DFT results

compound, symmetry, system, theory, remark, result
CuAgS, Cmcm, "substitutional Br on the S site, 1 in 8", BLYP+D3(BJ), doubtful: it includes the strain energy of another functional's geometry, energy of substitution 1.44 eV
Ag₃Pd₃CaSr₂Ba₃, C2, -, HISS, -, mean atomic volume 31.7 Å3/atom
Hf2CN4, P-3m1, "(10-11) surface, 11.3 Å film", r2SCAN meta-GGA, -, specific surface energy 1.04 J/m2
AuCrF₆, R-3, -, SCAN0, -, calculated E_LUMO − E_HOMO 3.549 eV; maximum site-projected spin moment 2.783 μ_B
AgZnPO4, I-4, "(100) surface, 10.2 Å film", DFT (PBEsol), -, specific surface energy 0.54 J/m2
Ni₆Fe₅Ge, -, "(001) film, about 10 Å thick (on the ordered crystal's own axes), with Co for the outermost Fe", r2SCAN meta-GGA, -, net magnetic moment μ 1.34 μB/atom
ordered MgS₀.₅Te₀.₅, R3m, "(11-20) face, 12.8 Å film", mTASK, -, E_vac − E_CBM 1.38 eV
CsClF₂, C2/m, -, PBEsol+D3, -, electron effective mass 1.48 m0
Zn₄Au₂Zr₃, C2/m, "(0 0 1) face, 21.0 Å film", HSE06 hybrid DFT, doubtful: it includes the strain energy of another functional's geometry, specific surface energy 1.42 J/m2
Cu₂MgO₃, Pmmn, "substitutional Ta on the Mg site, 1 in 8", DFT (PBEsol), -, energy of substitution -0.84 eV
ZrWMo2S8, P3m1, "Bi substituting for Mo (site 2 of 2), 1 in 8", r2SCAN+rVV10, -, N(E) within ~0.4 eV of EF 0.206 states/eV per atom
Ni₇Pt₂Co₂, C2/m, "(1 0 0) face, 11.4 Å film", r2SCAN meta-GGA, -, N(E) within ~0.2 eV of EF 0.971 states/eV per atom; degree of spin polarisation around EF -71.58 %; maximum site-projected spin moment 2.169 μ_B